Simulation summary

vanadium carbide V4C3 [Cmmm, #65] by r2SCAN → E_form -0.58 eV per atom
(Ba0.75Sr0.25)2SiO4 [Pnma, #62], substitutionally disordered alloy by r2SCAN → E_form -3.26 eV per atom
Zr2GeAsTe2 [P-4m2, #115] by r2SCAN+rVV10 → E_form -0.98 eV per atom
In(SeH)Se [Pc] by r2SCAN+rVV10 → E_form -0.42 eV per atom
Y2.5Sc2.5Ge3 [P63/mcm, #193], substitutionally disordered alloy by r2SCAN → E_form -0.89 eV per atom
LiSbAt4 [C2/m] by r2SCAN+rVV10 → E_form -0.53 eV per atom
Cr2.25Fe0.75C [Pnma, #62], substitutionally disordered alloy by r2SCAN → E_form 0.15 eV per atom
Ga0.625Fe0.375As [F-43m, #216], substitutionally disordered alloy by r2SCAN → E_form -0.17 eV per atom
AgIn0.733Rh0.267O2 [R-3m, #166], substitutionally disordered alloy by r2SCAN → E_form -1.10 eV per atom
cadmium zinc telluride Cd3ZnTe4 [P-43m, #215] by r2SCAN+rVV10 → E_form -0.51 eV per atom
barium lanthanum silver sulfide Ba2LaAg5S6 [C2/m, #12] by r2SCAN → E_form -1.26 eV per atom
MgW0.65Mo0.35O4 [P2/c, #13], substitutionally disordered alloy by r2SCAN → E_form -2.60 eV per atom